Formula & Symmetry & Theory & Result & measured \\
\hline
tetragonal PdPt$_2$Sc & P4/mmm & DFT (r2SCAN) & mean interband ε2 from 800 to 2500 nm 19 & - \\
orthorhombic CuSn$_6$Y$_2$ & Cmmm & DFT (r2SCAN) & states at the Fermi level 0.29 per eV per atom & - \\
PdPt3Si4 & Pm & DFT (r2SCAN) & unscreened plasma energy of free electrons 4.81 eV; least unscreened plasma energy over polarisations 4.26 eV; lowest plasmon 20.23 eV; sunlight absorbed by an opaque piece 50 %; daylight through a 10 nm film 30 %; width of hyperbolic range 0.00 eV & - \\
monoclinic potassium hexafluorozirconate & C2/c & r²SCAN shifted to the HSE06 gap & refractive index at 589 nm (at 21° from c) 1.49; refractive index at 589 nm (along b) 1.51; refractive index at 589 nm (at 20° from a) 1.52 & refractive index 1.455 (monoclinic, at 589 nm) \\